Simulation summary

Within MACE-MPA-0 (machine-learned potential), RhYPO in P4/nmm is found to have a formation energy of -2.11 eV/atom.

AlGaIn2Te4 in C2 was studied in DFT (r2SCAN), where its shortest distance between two atoms equals 2.641 Å.